Calculated properties

We ran r²SCAN with HSE06 band edges on interstitial oxygen (Oᵢ) in O8 Sn3 Ti1 [Immm] (in the growth regime where the defect forms most readily) (remark: further charges may be stable) and found that its formation energy (charge 0, Fermi level at VBM) is 3.33 eV, its formation energy (charge -1, Fermi level at VBM) is 6.42 eV and its formation energy (charge -2, Fermi level at VBM) is 8.71 eV. When Cl on Se's site in BaAsSe3 [P21/c] (site 4e at 0.13 0.19 0.95, in the growth that favours it most) is calculated with r²SCAN+rVV10 with HSE06 band edges, the formation energy (charge +1, Fermi level at VBM) is 0.26 eV, the formation energy (charge 0, Fermi level at VBM) is 1.30 eV and the formation energy (charge -1, Fermi level at VBM) is 2.44 eV.